Calculated properties

| formula | symmetry | system | functional | remark | result |
|---|---|---|---|---|---|
| TiO2(101) (anatase, clean surface) | - | C atom (in C4F6; bonded to F and 2 C; one of 2 alike) of reacted hexafluorobutadiene (rearranged), at a coverage of 0.86/nm² | PBEsol ΔSCF on r2SCAN+rVV10 geometries | not checked against measurements; other products may be lower | core-level C 1s binding-energy shift (relative to C bonded to 2 C and F in gaseous C4F6) -0.05 eV |
| α-cristobalite SiO2(101) with 4.9 single silanols per nm² | - | band of the O-H stretch of hydrogen-bonded OH bonded to Si (the lower in wavenumber of 2 such; one mode per cell) at the reacting site before the step O-Ru(C5H5)(CO)2* + H2O → O-Ru(OH)(CO)2* + CpH (earlier: RuCpEt(CO)2 binds at O-H and loses Et as C2H6), 1.6 nm² cell | PBEsol | not checked against measurements | infrared intensity (per cell, field normal to the surface) 35 km/mol |
| amorphous InGaZnO4 with 6.9 OH per nm² | - | gain peak (mostly the O-H stretch of OH bonded to Ga and Si) in the infrared difference spectrum (after less before, reacting groups only, field normal to the surface, 20 cm-1 line width) of the step O-SiH2(NHtBu)* + H2O → O-SiH2(OH)* + tBuNH2 (earlier: SiH2(NHtBu)2 binds at O-H and loses NHtBu as tBuNH2), 1.2 nm² cell | r2SCAN+rVV10 | not checked against measurements; one small patch, and a learned potential made the glass; the product may have lower forms | infrared intensity gained (per cell, as that of one line of the same height) 36 km/mol |
| W | Im-3m | ordered alloy with palladium at a site fraction x = 1/16 on the tungsten sublattice, uncharged W15Pd ordered cell, symmetry Pm-3m, pulled along [100] under uniaxial stress | r2SCAN | - | strain energy (at 15% tensile strain) 239.9 meV/atom; strain energy (at 17.5% tensile strain) 293.9 meV/atom |